Simulation summary

1. Cd2Ga3P3Se2 (C2): r2SCAN+rVV10 volume 23.1 Å3/atom
2. NdPd3H4 (Imm2): HSE06+D3 volume 10.5 Å3/atom